Simulation summary

At the DFT (r2SCAN) level, LiLu2NbO6 [No. 146] (lattice fixed to that of LiLa2NbO6) (remark: without LO-TO splitting) shows a highest optical phonon frequency at Γ of 694 cm⁻¹.